mullite-type Bi2Fe4O9 by r²SCAN+U → stabilisation energy of the lowest-energy order found (collinear or non-collinear) with respect to the candidate's own magnetic order 5.5 meV per magnetic atom, non-collinear energy gain ΔE at fixed cell and atomic positions 6.5 meV per magnetic atom, noncollinear stabilization energy relative to the most stable collinear configuration 5.5 meV per magnetic atom, noncoplanar stabilization energy relative to the most stable coplanar or collinear spin configuration 0.0 meV per magnetic atom, net magnetization after relaxing the spin orientations 0.00 T, net moment per magnetic atom from an unconstrained noncollinear calculation 0.00 Bohr magnetons